DFT results

Ga₂AsN (Cm, no. 8)
functional: DFT-LDA
remark: doubtful: it includes the strain energy of another functional's geometry
energy of mixing ΔE_mix (reference states: GaN and GaAs, both in space group P63mc): 183.5 meV atom⁻¹